With GGA-PBEsol, we obtain for ordered Hf1.75Ti1.25N4 (Pm, monoclinic) a volume of 11.0 Å³ per atom. Calculations on the (100) surface of RaAgPoF (P4/nmm) (9.4 Å film) with HSE yield an ionization potential of 3.94 eV.